Calculated properties

With MACE-MPA-0 (machine-learned potential), we obtain for Nb5Pd2 [I4/mmm] a bulk modulus B of 185 GPa. Calculations on Ga3BPAs2Sb [P1] with HSE06 yield a mass density of 5.209 g/cm^3, an average nearest-neighbor distance ⟨d_NN⟩ of 2.219 Å, a unit-cell parameter a of 5.515 Å, a length of lattice vector b of 5.520 Å, a unit cell dimension c of 6.693 Å and a B-site bond length averaged over the 4 nearest neighbours of 2.136 Å. Calculations on Hf2WSi2Ge [Cmmm] with r2SCAN yield a density of electronic states g(E) within roughly 0.2 eV on either side of the Fermi level of 0.526 states/eV per atom. With rev-vdW-DF2, we obtain for CaMnCl4 [P2/m] a magnetic moment per atom of 0.83 μB/atom.